DFT results

Within r2SCAN, Be substituting for Mg (next to 3 Se and 1 Te) in Mg2Cd4Se5Te (space group P3m1) (1 in 8) is found to have a substitution energy of 1.85 eV.
Substitutional Co on the Pt site (Co_Pt) in Pt2ScLa2 (space group P4/mbm) (1 in 12) was studied in PBEsol, where its substitution energy equals 2.17 eV.